Relaxed structures from a DFT study of the etch step *Ga + *NH + HF(g) + NH3(g) → *Ga-F + *NH-H + NH3(g) (HF splitting its H-F bond over Ga and NH, with NH3 as the proton's relay) on GaN(10-10), with one NH2 on each top Ga and one H on each top N

They can include metastable forms, forms that only their symmetry keeps from distorting, and reference structures, such as a clean host or a free molecule. Many lattices were held, and may come from another functional. Learned potentials proposed many of the starting structures, and made any amorphous part.

A slab (1 F, 48 Ga, 40 H and 61 N atoms), relaxed in r2SCAN+rVV10 with the first 72 atoms held:
150
Lattice="10.8451 0 0 -4.9375 9.0948 0 0 0 30" pbc="T T F"
H 2.153 0.94 6
H 4.947 2.454 6.001
H 7.739 3.969 6
H -0.313 5.485 6.001
H 2.476 7.003 6
H 5.271 8.517 6.001
H 4.32 0.944 6.148
H 7.113 2.458 6.148
H -0.94 3.975 6.149
H 1.854 5.49 6.149
H 4.644 7.007 6.148
H -3.407 8.523 6.148
N 1.445 0.383 6.471
N 4.237 1.899 6.471
N 7.03 3.414 6.471
N -1.023 4.93 6.472
N 1.769 6.446 6.472
N 4.561 7.962 6.471
H 8.385 1.216 7.479
H 0.332 2.733 7.479
H 3.125 4.248 7.479
H 5.918 5.764 7.479
H -2.135 7.279 7.479
H 0.656 8.796 7.479
Ga 1.394 0.711 8.309
Ga 4.186 2.227 8.309
Ga 6.979 3.743 8.309
Ga -1.074 5.258 8.309
Ga 1.718 6.775 8.31
Ga 4.51 8.29 8.309
N 8.537 0.934 8.448
N 0.484 2.45 8.448
N 3.276 3.966 8.448
N 6.068 5.481 8.448
N -1.985 6.997 8.448
N 0.807 8.513 8.448
Ga 6.809 0.778 9.312
N 3.084 0.95 9.274
Ga -1.244 2.294 9.312
N 5.876 2.466 9.274
Ga 1.548 3.81 9.312
N 8.668 3.982 9.274
Ga 4.341 5.326 9.312
N 0.615 5.498 9.275
Ga -3.712 6.841 9.312
N 3.407 7.013 9.274
Ga -0.92 8.357 9.312
N 6.199 8.529 9.274
N 7.122 0.198 11.127
Ga 2.79 1.514 11.105
N -0.93 1.714 11.127
Ga 5.582 3.03 11.106
N 1.862 3.23 11.127
Ga 8.374 4.546 11.106
N 4.654 4.745 11.127
Ga 0.321 6.062 11.106
N -3.399 6.261 11.127
Ga 3.113 7.577 11.106
N -0.607 7.777 11.128
Ga 5.905 9.093 11.105
Ga 5.421 0.001 12.048
N 1.697 0.198 12.031
Ga 8.213 1.517 12.047
N 4.489 1.714 12.031
Ga 0.16 3.033 12.048
N 7.282 3.229 12.032
Ga 2.952 4.549 12.048
N -0.771 4.745 12.031
Ga 5.745 6.064 12.048
N 2.021 6.261 12.031
Ga -2.309 7.58 12.048
N 4.813 7.777 12.031
Ga 1.393 0.751 13.871
N 8.516 0.953 13.877
Ga 4.18 2.279 13.862
N 0.469 2.471 13.878
Ga 6.974 3.791 13.863
N 3.25 3.989 13.886
Ga -1.072 5.307 13.864
N 6.044 5.503 13.884
Ga 1.721 6.821 13.872
N -2.008 7.017 13.883
Ga 4.513 8.331 13.876
N 0.78 8.528 13.873
Ga 6.811 0.743 14.785
N 3.096 0.96 14.791
Ga -1.227 2.267 14.79
N 5.884 2.466 14.783
Ga 1.554 3.783 14.816
N 8.681 3.981 14.781
Ga 4.336 5.32 14.809
N 0.627 5.499 14.794
Ga 7.131 6.829 14.81
N 3.407 7.026 14.8
Ga -0.916 8.339 14.802
N -4.633 8.543 14.798
N 7.109 0.183 16.621
Ga 2.769 1.515 16.616
N 9.914 1.707 16.628
Ga 5.538 3.063 16.587
Ga -2.479 4.585 16.585
N 4.625 4.751 16.642
Ga 0.321 6.088 16.609
N 7.436 6.259 16.646
N -0.602 7.781 16.632
N 1.837 3.215 16.664
Ga 3.18 7.596 16.668
Ga 5.872 9.053 16.666
Ga 8.201 1.504 17.444
N 7.284 3.209 17.443
N 1.716 0.17 17.49
N 4.507 1.692 17.495
N -0.767 4.735 17.485
N 2.034 6.239 17.505
Ga 0.142 3.005 17.61
Ga 2.946 4.509 17.609
Ga 5.716 6.09 17.593
Ga -2.292 7.547 17.587
N 4.818 7.782 17.591
Ga 0.497 9.058 17.598
H 4.324 2.048 18.439
H 7.084 3.528 18.39
H -0.944 5.126 18.418
H 1.655 0.426 18.494
H 1.874 6.588 18.453
H 5.252 8.214 19.334
N 8.4 1.19 19.406
N 3.3 3.912 19.377
N 6.02 5.472 19.407
N -1.886 6.989 19.358
N 0.912 8.55 19.387
N 0.017 2.528 19.451
H 8.258 0.2 19.6
H 9.37 1.591 19.624
H 5.329 4.755 19.642
H 6.931 5.058 19.576
H 0.316 7.757 19.634
H 2.688 3.147 19.658
H 0.747 1.892 19.799
H -2.671 6.484 19.759
H 7.704 1.693 19.947
H -1.848 7.836 19.93
H 5.552 0.177 20.042
H 0.061 3.358 20.038
H 3.162 4.632 20.082
F 1.819 0.542 20.245
H 5.934 7.098 20.285
N 5.729 8.13 20.277
H -4.206 8.773 20.316
H 5.09 8.368 21.029

A slab (1 F, 48 Ga, 40 H and 61 N atoms), relaxed in r2SCAN+rVV10 with the first 72 atoms held:
150
Lattice="10.8451 0 0 -4.9375 9.0948 0 0 0 30" pbc="T T F"
H 2.153 0.94 6
H 4.947 2.454 6.001
H 7.739 3.969 6
H -0.313 5.485 6.001
H 2.476 7.003 6
H 5.271 8.517 6.001
H 4.32 0.944 6.148
H 7.113 2.458 6.148
H -0.94 3.975 6.149
H 1.854 5.49 6.149
H 4.644 7.007 6.148
H -3.407 8.523 6.148
N 1.445 0.383 6.471
N 4.237 1.899 6.471
N 7.03 3.414 6.471
N -1.023 4.93 6.472
N 1.769 6.446 6.472
N 4.561 7.962 6.471
H 8.385 1.216 7.479
H 0.332 2.733 7.479
H 3.125 4.248 7.479
H 5.918 5.764 7.479
H -2.135 7.279 7.479
H 0.656 8.796 7.479
Ga 1.394 0.711 8.309
Ga 4.186 2.227 8.309
Ga 6.979 3.743 8.309
Ga -1.074 5.258 8.309
Ga 1.718 6.775 8.31
Ga 4.51 8.29 8.309
N 8.537 0.934 8.448
N 0.484 2.45 8.448
N 3.276 3.966 8.448
N 6.068 5.481 8.448
N -1.985 6.997 8.448
N 0.807 8.513 8.448
Ga 6.809 0.778 9.312
N 3.084 0.95 9.274
Ga -1.244 2.294 9.312
N 5.876 2.466 9.274
Ga 1.548 3.81 9.312
N 8.668 3.982 9.274
Ga 4.341 5.326 9.312
N 0.615 5.498 9.275
Ga -3.712 6.841 9.312
N 3.407 7.013 9.274
Ga -0.92 8.357 9.312
N 6.199 8.529 9.274
N 7.122 0.198 11.127
Ga 2.79 1.514 11.105
N -0.93 1.714 11.127
Ga 5.582 3.03 11.106
N 1.862 3.23 11.127
Ga 8.374 4.546 11.106
N 4.654 4.745 11.127
Ga 0.321 6.062 11.106
N -3.399 6.261 11.127
Ga 3.113 7.577 11.106
N -0.607 7.777 11.128
Ga 5.905 9.093 11.105
Ga 5.421 0.001 12.048
N 1.697 0.198 12.031
Ga 8.213 1.517 12.047
N 4.489 1.714 12.031
Ga 0.16 3.033 12.048
N 7.282 3.229 12.032
Ga 2.952 4.549 12.048
N -0.771 4.745 12.031
Ga 5.745 6.064 12.048
N 2.021 6.261 12.031
Ga -2.309 7.58 12.048
N 4.813 7.777 12.031
Ga 1.396 0.754 13.868
N 8.516 0.956 13.882
Ga 4.184 2.278 13.863
N 0.466 2.47 13.881
Ga 6.974 3.788 13.865
N 3.252 3.988 13.881
Ga -1.073 5.306 13.865
N 6.044 5.502 13.883
Ga 1.717 6.821 13.867
N -2.007 7.018 13.882
Ga 4.51 8.335 13.868
N 0.787 8.533 13.879
Ga 6.814 0.753 14.8
N 3.098 0.962 14.782
Ga -1.229 2.27 14.8
N 5.885 2.468 14.794
Ga 1.557 3.784 14.816
N 8.679 3.981 14.784
Ga 4.34 5.306 14.808
N 0.628 5.5 14.788
Ga 7.135 6.824 14.806
N 3.415 7.023 14.796
Ga -0.917 8.342 14.804
N 6.205 8.536 14.794
Ga 0.005 0.01 16.63
N 7.12 0.191 16.644
Ga 2.773 1.517 16.615
N -0.929 1.717 16.645
Ga 5.54 3.05 16.61
Ga -2.481 4.572 16.593
N 4.622 4.742 16.636
Ga 0.316 6.092 16.604
N 7.438 6.255 16.639
Ga 3.108 7.578 16.627
N -0.608 7.781 16.627
N 1.845 3.22 16.651
N 1.71 0.174 17.463
Ga 8.218 1.497 17.516
N 4.504 1.681 17.5
N 7.286 3.201 17.474
N -0.775 4.753 17.472
N 2.033 6.228 17.505
N 4.831 7.737 17.492
Ga 0.161 3.034 17.614
Ga 2.944 4.499 17.637
Ga 5.76 6.005 17.591
Ga -2.304 7.561 17.591
Ga 0.486 9.05 17.61
H 7.086 3.542 18.417
H -0.947 5.119 18.415
H 1.848 6.632 18.434
H 1.725 0.494 18.479
H 4.301 1.996 18.455
H 4.733 8.002 18.478
N 0.898 8.382 19.326
N 8.604 1.245 19.437
N 3.313 3.907 19.386
N 5.954 5.508 19.402
N -1.954 7.112 19.393
N 0.057 2.706 19.473
H 9.413 1.95 19.625
H 2.841 3.033 19.635
H 0.135 7.772 19.628
H 9.055 0.355 19.739
H 5.272 4.789 19.656
H 6.867 5.195 19.71
H 0.803 2.058 19.784
H -2.752 6.638 19.807
F 2.156 0.982 19.886
H -1.942 8.01 19.889
H 5.896 0 20.047
H 7.81 1.416 20.047
H 0.207 3.57 19.988
H 3.064 4.578 20.107
H 5.779 7.423 20.315
H -4.355 8.925 20.322
N 5.606 8.422 20.476
H 5.403 8.52 21.466

A slab (1 F, 48 Ga, 40 H and 61 N atoms), relaxed in r2SCAN+rVV10 with the first 72 atoms held:
150
Lattice="10.8451 0 0 -4.9375 9.0948 0 0 0 30" pbc="T T F"
H 2.153 0.94 6
H 4.947 2.454 6.001
H 7.739 3.969 6
H -0.313 5.485 6.001
H 2.476 7.003 6
H 5.271 8.517 6.001
H 4.32 0.944 6.148
H 7.113 2.458 6.148
H -0.94 3.975 6.149
H 1.854 5.49 6.149
H 4.644 7.007 6.148
H -3.407 8.523 6.148
N 1.445 0.383 6.471
N 4.237 1.899 6.471
N 7.03 3.414 6.471
N -1.023 4.93 6.472
N 1.769 6.446 6.472
N 4.561 7.962 6.471
H 8.385 1.216 7.479
H 0.332 2.733 7.479
H 3.125 4.248 7.479
H 5.918 5.764 7.479
H -2.135 7.279 7.479
H 0.656 8.796 7.479
Ga 1.394 0.711 8.309
Ga 4.186 2.227 8.309
Ga 6.979 3.743 8.309
Ga -1.074 5.258 8.309
Ga 1.718 6.775 8.31
Ga 4.51 8.29 8.309
N 8.537 0.934 8.448
N 0.484 2.45 8.448
N 3.276 3.966 8.448
N 6.068 5.481 8.448
N -1.985 6.997 8.448
N 0.807 8.513 8.448
Ga 6.809 0.778 9.312
N 3.084 0.95 9.274
Ga -1.244 2.294 9.312
N 5.876 2.466 9.274
Ga 1.548 3.81 9.312
N 8.668 3.982 9.274
Ga 4.341 5.326 9.312
N 0.615 5.498 9.275
Ga -3.712 6.841 9.312
N 3.407 7.013 9.274
Ga -0.92 8.357 9.312
N 6.199 8.529 9.274
N 7.122 0.198 11.127
Ga 2.79 1.514 11.105
N -0.93 1.714 11.127
Ga 5.582 3.03 11.106
N 1.862 3.23 11.127
Ga 8.374 4.546 11.106
N 4.654 4.745 11.127
Ga 0.321 6.062 11.106
N -3.399 6.261 11.127
Ga 3.113 7.577 11.106
N -0.607 7.777 11.128
Ga 5.905 9.093 11.105
Ga 5.421 0.001 12.048
N 1.697 0.198 12.031
Ga 8.213 1.517 12.047
N 4.489 1.714 12.031
Ga 0.16 3.033 12.048
N 7.282 3.229 12.032
Ga 2.952 4.549 12.048
N -0.771 4.745 12.031
Ga 5.745 6.064 12.048
N 2.021 6.261 12.031
Ga -2.309 7.58 12.048
N 4.813 7.777 12.031
Ga 1.395 0.755 13.867
N 8.516 0.956 13.885
Ga 4.182 2.276 13.866
N 0.467 2.471 13.88
Ga 6.976 3.788 13.863
N 3.251 3.988 13.883
Ga -1.073 5.306 13.865
N 6.045 5.503 13.878
Ga 1.716 6.823 13.865
N -2.002 7.021 13.883
Ga 4.51 8.338 13.869
N 0.787 8.535 13.882
Ga 6.815 0.754 14.804
N 3.094 0.96 14.785
Ga -1.227 2.272 14.804
N 5.887 2.469 14.791
Ga 1.555 3.783 14.821
N 8.679 3.98 14.778
Ga 4.343 5.307 14.802
N 0.631 5.503 14.79
Ga 7.135 6.829 14.799
N 3.412 7.022 14.796
Ga -0.914 8.343 14.812
N 6.204 8.54 14.795
Ga 0.012 0.013 16.636
Ga 2.757 1.513 16.617
N -0.922 1.717 16.647
Ga 5.549 3.059 16.605
Ga -2.483 4.578 16.586
N 4.63 4.751 16.631
Ga 0.31 6.088 16.603
N 7.439 6.265 16.62
Ga 3.112 7.582 16.621
N -0.589 7.791 16.648
N 7.12 0.188 16.653
N 1.834 3.219 16.658
N 1.715 0.156 17.485
Ga 8.229 1.502 17.519
N 4.485 1.708 17.474
N 7.291 3.204 17.472
N -0.778 4.755 17.457
N 2.037 6.225 17.51
N 4.829 7.74 17.485
Ga 5.419 0.009 17.611
Ga 0.145 3.042 17.642
Ga 2.961 4.478 17.626
Ga 5.769 6.012 17.583
Ga -2.293 7.551 17.594
H 4.302 2.041 18.427
H 7.106 3.547 18.418
H -1.02 5.115 18.391
H 1.744 0.502 18.501
H 1.858 6.523 18.469
H 4.742 8.005 18.471
N -1.927 6.854 19.32
N 8.49 1.151 19.44
N 3.357 3.877 19.361
N 6.032 5.58 19.394
N 0.009 2.76 19.496
N 0.81 8.973 19.475
H 9.146 0.377 19.702
H 2.816 3.058 19.654
H 5.471 4.788 19.701
H 7.001 5.445 19.668
H -1.074 7.302 19.651
H 9.013 1.973 19.798
H 0.738 2.109 19.824
F 2.161 1.015 19.868
H 7.569 0.975 19.863
H 1.084 8.078 19.868
H 4.92 0.175 19.992
H 0.191 3.639 19.975
H -2.628 7.175 19.986
H 3.277 4.566 20.101
H 5.825 7.498 20.279
H -4.312 9.014 20.288
N 5.654 8.498 20.442
H 5.446 8.596 21.432

A slab (1 F, 48 Ga, 40 H and 61 N atoms), relaxed in r2SCAN+rVV10 with the first 72 atoms held:
150
Lattice="10.8451 0 0 -4.9375 9.0948 0 0 0 30" pbc="T T F"
H 2.153 0.94 6
H 4.947 2.454 6.001
H 7.739 3.969 6
H -0.313 5.485 6.001
H 2.476 7.003 6
H 5.271 8.517 6.001
H 4.32 0.944 6.148
H 7.113 2.458 6.148
H -0.94 3.975 6.149
H 1.854 5.49 6.149
H 4.644 7.007 6.148
H -3.407 8.523 6.148
N 1.445 0.383 6.471
N 4.237 1.899 6.471
N 7.03 3.414 6.471
N -1.023 4.93 6.472
N 1.769 6.446 6.472
N 4.561 7.962 6.471
H 8.385 1.216 7.479
H 0.332 2.733 7.479
H 3.125 4.248 7.479
H 5.918 5.764 7.479
H -2.135 7.279 7.479
H 0.656 8.796 7.479
Ga 1.394 0.711 8.309
Ga 4.186 2.227 8.309
Ga 6.979 3.743 8.309
Ga -1.074 5.258 8.309
Ga 1.718 6.775 8.31
Ga 4.51 8.29 8.309
N 8.537 0.934 8.448
N 0.484 2.45 8.448
N 3.276 3.966 8.448
N 6.068 5.481 8.448
N -1.985 6.997 8.448
N 0.807 8.513 8.448
Ga 6.809 0.778 9.312
N 3.084 0.95 9.274
Ga -1.244 2.294 9.312
N 5.876 2.466 9.274
Ga 1.548 3.81 9.312
N 8.668 3.982 9.274
Ga 4.341 5.326 9.312
N 0.615 5.498 9.275
Ga -3.712 6.841 9.312
N 3.407 7.013 9.274
Ga -0.92 8.357 9.312
N 6.199 8.529 9.274
N 7.122 0.198 11.127
Ga 2.79 1.514 11.105
N -0.93 1.714 11.127
Ga 5.582 3.03 11.106
N 1.862 3.23 11.127
Ga 8.374 4.546 11.106
N 4.654 4.745 11.127
Ga 0.321 6.062 11.106
N -3.399 6.261 11.127
Ga 3.113 7.577 11.106
N -0.607 7.777 11.128
Ga 5.905 9.093 11.105
Ga 5.421 0.001 12.048
N 1.697 0.198 12.031
Ga 8.213 1.517 12.047
N 4.489 1.714 12.031
Ga 0.16 3.033 12.048
N 7.282 3.229 12.032
Ga 2.952 4.549 12.048
N -0.771 4.745 12.031
Ga 5.745 6.064 12.048
N 2.021 6.261 12.031
Ga -2.309 7.58 12.048
N 4.813 7.777 12.031
Ga 1.399 0.753 13.868
N 8.51 0.958 13.885
Ga 4.185 2.271 13.867
N 0.469 2.469 13.879
Ga 6.979 3.794 13.86
N 3.255 3.986 13.878
Ga -1.072 5.311 13.863
N 6.052 5.511 13.879
Ga 1.712 6.825 13.864
N -1.998 7.026 13.888
Ga 4.504 8.341 13.863
N 0.781 8.534 13.887
Ga 6.804 0.749 14.822
N 3.099 0.949 14.795
Ga -1.234 2.28 14.791
N 5.892 2.474 14.774
Ga 1.56 3.783 14.809
N -2.165 3.991 14.782
Ga 4.344 5.317 14.788
N 0.63 5.499 14.789
Ga -3.698 6.829 14.819
N 3.41 7.028 14.791
Ga -0.904 8.329 14.848
N 6.202 8.537 14.786
Ga 10.827 0.003 16.604
Ga 2.804 1.504 16.623
N -0.926 1.715 16.637
Ga 5.57 3.071 16.578
N 1.861 3.205 16.646
Ga -2.468 4.611 16.593
N 4.638 4.758 16.612
Ga 0.306 6.089 16.604
N -3.39 6.296 16.648
Ga 3.08 7.608 16.61
N 7.088 0.2 16.664
N -0.593 7.781 16.692
N 1.678 0.162 17.479
Ga 8.202 1.512 17.481
N 4.531 1.744 17.469
N 7.304 3.229 17.455
N -0.748 4.721 17.47
N 2.039 6.219 17.48
N 4.813 7.744 17.483
Ga 0.168 3.022 17.586
Ga 2.968 4.503 17.579
Ga 5.774 6.023 17.562
Ga -2.236 7.578 17.744
Ga 0.412 9.077 17.801
H 1.593 0.484 18.443
H 4.331 2.073 18.418
H 7.109 3.544 18.406
H -1.025 5.089 18.397
H 1.824 6.545 18.425
H 4.694 7.998 18.468
F -1.227 9.023 19.11
N -2.099 6.521 19.343
N 8.555 1.287 19.425
N 3.292 3.983 19.377
N 5.876 5.497 19.386
N 1.324 8.757 19.443
N 0.178 2.663 19.464
H 2.176 8.207 19.476
H 5.209 4.743 19.569
H 8.99 0.393 19.714
H 9.242 2.015 19.707
H 2.694 3.211 19.656
H 6.792 5.171 19.674
H 0.8 1.932 19.798
H 7.648 1.3 19.899
H -2.976 6.569 19.855
H -1.46 7.064 19.92
H 0.435 3.5 19.979
H 3.115 4.724 20.051
H 0.68 8.42 20.149
H 5.27 7.072 20.349
N 4.911 7.991 20.677
H 5.698 8.47 21.107
H 4.256 7.804 21.432

A slab (1 F, 48 Ga, 40 H and 61 N atoms), relaxed in r2SCAN+rVV10 with the first 72 atoms held:
150
Lattice="10.8451 0 0 -4.9375 9.0948 0 0 0 30" pbc="T T F"
H 2.153 0.94 6
H 4.947 2.454 6.001
H 7.739 3.969 6
H -0.313 5.485 6.001
H 2.476 7.003 6
H 5.271 8.517 6.001
H 4.32 0.944 6.148
H 7.113 2.458 6.148
H -0.94 3.975 6.149
H 1.854 5.49 6.149
H 4.644 7.007 6.148
H -3.407 8.523 6.148
N 1.445 0.383 6.471
N 4.237 1.899 6.471
N 7.03 3.414 6.471
N -1.023 4.93 6.472
N 1.769 6.446 6.472
N 4.561 7.962 6.471
H 8.385 1.216 7.479
H 0.332 2.733 7.479
H 3.125 4.248 7.479
H 5.918 5.764 7.479
H -2.135 7.279 7.479
H 0.656 8.796 7.479
Ga 1.394 0.711 8.309
Ga 4.186 2.227 8.309
Ga 6.979 3.743 8.309
Ga -1.074 5.258 8.309
Ga 1.718 6.775 8.31
Ga 4.51 8.29 8.309
N 8.537 0.934 8.448
N 0.484 2.45 8.448
N 3.276 3.966 8.448
N 6.068 5.481 8.448
N -1.985 6.997 8.448
N 0.807 8.513 8.448
Ga 6.809 0.778 9.312
N 3.084 0.95 9.274
Ga -1.244 2.294 9.312
N 5.876 2.466 9.274
Ga 1.548 3.81 9.312
N 8.668 3.982 9.274
Ga 4.341 5.326 9.312
N 0.615 5.498 9.275
Ga -3.712 6.841 9.312
N 3.407 7.013 9.274
Ga -0.92 8.357 9.312
N 6.199 8.529 9.274
N 7.122 0.198 11.127
Ga 2.79 1.514 11.105
N -0.93 1.714 11.127
Ga 5.582 3.03 11.106
N 1.862 3.23 11.127
Ga 8.374 4.546 11.106
N 4.654 4.745 11.127
Ga 0.321 6.062 11.106
N -3.399 6.261 11.127
Ga 3.113 7.577 11.106
N -0.607 7.777 11.128
Ga 5.905 9.093 11.105
Ga 5.421 0.001 12.048
N 1.697 0.198 12.031
Ga 8.213 1.517 12.047
N 4.489 1.714 12.031
Ga 0.16 3.033 12.048
N 7.282 3.229 12.032
Ga 2.952 4.549 12.048
N -0.771 4.745 12.031
Ga 5.745 6.064 12.048
N 2.021 6.261 12.031
Ga -2.309 7.58 12.048
N 4.813 7.777 12.031
Ga 1.395 0.756 13.865
N 8.515 0.954 13.878
Ga 4.186 2.276 13.866
N 0.464 2.47 13.878
Ga 6.98 3.79 13.868
N 3.257 3.989 13.878
Ga -1.077 5.305 13.866
N 6.049 5.503 13.883
Ga 1.714 6.824 13.866
N -2.006 7.018 13.882
Ga 4.512 8.337 13.863
N 0.785 8.536 13.884
Ga 6.817 0.759 14.807
N 3.097 0.954 14.787
Ga 9.606 2.276 14.8
N 5.886 2.473 14.795
Ga 1.553 3.793 14.799
N 8.677 3.99 14.798
Ga 4.349 5.304 14.806
N 0.622 5.506 14.789
Ga 7.143 6.816 14.814
N 3.42 7.019 14.783
Ga -0.914 8.332 14.813
N 6.212 8.53 14.789
Ga 10.828 0.016 16.605
N 7.119 0.197 16.641
Ga 2.778 1.542 16.6
N 9.902 1.708 16.622
Ga 5.581 3.058 16.616
N 1.86 3.238 16.626
Ga -2.468 4.561 16.63
N 4.648 4.752 16.642
Ga 0.299 6.069 16.614
Ga 3.113 7.599 16.598
N -0.617 7.772 16.65
N -3.397 6.261 16.652
N 1.702 0.192 17.477
N 4.506 1.688 17.483
N 7.3 3.202 17.505
N -0.748 4.712 17.499
N 2.034 6.245 17.465
N 4.828 7.748 17.493
Ga 8.23 1.483 17.603
Ga 0.173 2.985 17.589
Ga 2.963 4.519 17.59
Ga 5.765 6.033 17.612
Ga -2.305 7.568 17.619
Ga 0.504 9.052 17.597
H 1.555 0.556 18.424
H 4.318 2.002 18.438
H 7.078 3.557 18.444
H 1.857 6.61 18.403
H 4.65 8.142 18.426
H -0.874 4.935 18.504
N 8.591 0.814 19.336
N 0.534 2.401 19.35
N 3.118 4.133 19.443
N 6.059 5.348 19.35
N 0.74 8.5 19.409
N -2.031 7.357 19.461
H -0.043 1.584 19.552
H 7.854 0.192 19.658
H 2.565 3.304 19.674
H 4.081 3.983 19.734
H 6.951 5.675 19.717
H -0.212 8.198 19.682
H -1.728 6.452 19.829
H 5.877 0.217 19.993
H 8.693 1.539 20.04
H 0.185 3.121 19.987
H 5.358 5.648 20.022
H -2.8 7.695 20.029
F -0.793 4.908 20.29
H 2.117 5.349 20.388
H 1.338 6.895 20.415
H 0.348 5.456 20.63
N 1.365 5.944 20.835
H 1.536 6.019 21.832

A slab (1 F, 48 Ga, 40 H and 61 N atoms), relaxed in r2SCAN+rVV10 with the first 72 atoms held:
150
Lattice="10.8451 0 0 -4.9375 9.0948 0 0 0 30" pbc="T T F"
H 2.153 0.94 6
H 4.947 2.454 6.001
H 7.739 3.969 6
H -0.313 5.485 6.001
H 2.476 7.003 6
H 5.271 8.517 6.001
H 4.32 0.944 6.148
H 7.113 2.458 6.148
H -0.94 3.975 6.149
H 1.854 5.49 6.149
H 4.644 7.007 6.148
H -3.407 8.523 6.148
N 1.445 0.383 6.471
N 4.237 1.899 6.471
N 7.03 3.414 6.471
N -1.023 4.93 6.472
N 1.769 6.446 6.472
N 4.561 7.962 6.471
H 8.385 1.216 7.479
H 0.332 2.733 7.479
H 3.125 4.248 7.479
H 5.918 5.764 7.479
H -2.135 7.279 7.479
H 0.656 8.796 7.479
Ga 1.394 0.711 8.309
Ga 4.186 2.227 8.309
Ga 6.979 3.743 8.309
Ga -1.074 5.258 8.309
Ga 1.718 6.775 8.31
Ga 4.51 8.29 8.309
N 8.537 0.934 8.448
N 0.484 2.45 8.448
N 3.276 3.966 8.448
N 6.068 5.481 8.448
N -1.985 6.997 8.448
N 0.807 8.513 8.448
Ga 6.809 0.778 9.312
N 3.084 0.95 9.274
Ga -1.244 2.294 9.312
N 5.876 2.466 9.274
Ga 1.548 3.81 9.312
N 8.668 3.982 9.274
Ga 4.341 5.326 9.312
N 0.615 5.498 9.275
Ga -3.712 6.841 9.312
N 3.407 7.013 9.274
Ga -0.92 8.357 9.312
N 6.199 8.529 9.274
N 7.122 0.198 11.127
Ga 2.79 1.514 11.105
N -0.93 1.714 11.127
Ga 5.582 3.03 11.106
N 1.862 3.23 11.127
Ga 8.374 4.546 11.106
N 4.654 4.745 11.127
Ga 0.321 6.062 11.106
N -3.399 6.261 11.127
Ga 3.113 7.577 11.106
N -0.607 7.777 11.128
Ga 5.905 9.093 11.105
Ga 5.421 0.001 12.048
N 1.697 0.198 12.031
Ga 8.213 1.517 12.047
N 4.489 1.714 12.031
Ga 0.16 3.033 12.048
N 7.282 3.229 12.032
Ga 2.952 4.549 12.048
N -0.771 4.745 12.031
Ga 5.745 6.064 12.048
N 2.021 6.261 12.031
Ga -2.309 7.58 12.048
N 4.813 7.777 12.031
Ga 1.394 0.757 13.865
N 8.513 0.954 13.885
Ga 4.185 2.276 13.868
N 0.463 2.47 13.88
Ga 6.98 3.788 13.863
N 3.255 3.989 13.88
Ga -1.072 5.305 13.864
N 6.047 5.502 13.877
Ga 1.719 6.828 13.866
N -2.004 7.018 13.879
Ga 4.51 8.338 13.867
N 0.786 8.538 13.883
Ga 6.816 0.754 14.817
N 3.092 0.956 14.792
Ga 9.61 2.269 14.81
N 5.89 2.471 14.788
Ga 1.554 3.786 14.804
N 8.681 3.983 14.782
Ga 4.347 5.31 14.801
N 0.632 5.505 14.784
Ga 7.139 6.821 14.804
N 3.417 7.026 14.803
Ga -0.916 8.337 14.806
N 6.21 8.536 14.793
Ga -0.003 0.009 16.618
Ga 2.775 1.529 16.615
N 9.907 1.704 16.644
Ga 5.577 3.062 16.602
N 1.847 3.223 16.637
Ga -2.475 4.567 16.6
N 4.643 4.752 16.629
Ga 0.307 6.082 16.6
N 7.435 6.257 16.627
Ga 3.113 7.604 16.628
N -0.613 7.781 16.637
N 7.104 0.196 16.666
N 1.727 0.153 17.501
N 4.501 1.717 17.473
N 7.3 3.216 17.488
N -0.749 4.718 17.467
N 2.035 6.237 17.49
N 4.835 7.754 17.51
Ga 8.214 1.495 17.608
Ga 0.16 3.005 17.601
Ga 2.967 4.503 17.588
Ga 5.758 6.022 17.605
Ga -2.288 7.51 17.616
Ga 0.458 9.081 17.606
H 4.32 2.072 18.421
H 7.12 3.607 18.422
H -0.956 5.135 18.391
H 1.512 0.465 18.45
H 1.857 6.538 18.45
H 4.747 8.091 18.474
N 6.086 5.363 19.34
N -1.889 6.68 19.27
N 8.544 0.988 19.395
N 0.454 2.47 19.405
N 3.244 3.89 19.353
N 0.371 8.722 19.464
H -0.23 1.739 19.628
H 2.418 3.37 19.649
H 5.392 4.675 19.62
H -2.702 6.132 19.554
H 8.105 0.122 19.688
H 0.344 7.741 19.726
H 6.028 0.084 20.015
H 0.221 3.241 20.03
H 3.382 4.632 20.033
H 6.084 6.111 20.03
H -1.731 7.347 20.016
H 8.3 1.688 20.089
H 3.368 0.401 20.336
F -4.43 8.212 20.254
H 2.048 1.435 20.381
H -3.583 8.745 20.512
N 2.454 0.577 20.773
H 2.614 0.733 21.763
